Simulation summary

PET-OMat-S (machine-learned potential) run on Ta-Cu compound TaCu3 (P-6m2) finished: bulk modulus = 133 GPa
HSE06 run on Ni4InSn2Sb (nickel indium tin antimonide) (I4/mmm) finished: theoretical band gap = 0.00 eV